Computed values

the rupture of the Si–N linkage of the SiF$_{2}$-NH moiety in a ring-shaped silicon nitride model cluster, SiF$_{2}$NH(SiH$_{2}$NH)$_{3}$, by the OH⁻ ion in water (explicit solvation by 3 further H2O, 1 mol dm⁻³ etchant, by an associative mechanism) was studied in B3LYP-D4/C-PCM (remark: this method missed its lab check; ωB97M-V's Si-N barriers are far below those from measured etch rates), where its Gibbs free energy rise ΔG (25 °C, between the two barrier-defining points of ωB97M-V) equals 54.1 kJ mol⁻¹.
the reaction SiH$_{2}$(SiH$_{3}$)-SiH$_{3}$ + HF$_{2}$⁻ (Si-Si cleavage, aqueous, Si cluster model) (no explicit water beyond the model, etchant concentration 1 mol·L⁻¹, associative mechanism) was studied in B3LYP-D4/C-PCM (remark: this method missed its lab check; with so few waters the barrier may be far off), where its Gibbs free energy rise ΔG (25 °C, between the two barrier-defining points of ωB97M-V) equals 100.4 kJ mol⁻¹.
Within B3LYP-D4/C-PCM, the aqueous cleavage of the Si-O bond of Si-OH at a corner of the cage Si4O6, whose other corners bear H (a cluster model of SiO2) by HF (explicit solvation by 3 further H2O, 1 mol dm⁻³ etchant, by an associative mechanism) (remark: this method missed its lab check) is found to have a Gibbs free energy rise ΔG (25 °C, between the two barrier-defining points of ωB97M-V) of 36.5 kJ mol⁻¹.
the aqueous cleavage of the Si-O bond of Si-OH at a corner of the cube Si8O12, whose other corners bear H (a cluster model of SiO2) by water (helped by H3PO4) (explicit solvation by 3 further H2O, 1 mol dm⁻³ etchant, by an associative mechanism) was studied in B3LYP-D4/C-PCM (remark: this method missed its lab check), where its Gibbs free energy rise ΔG (25 °C, between the two barrier-defining points of ωB97M-V) equals 80.5 kJ mol⁻¹.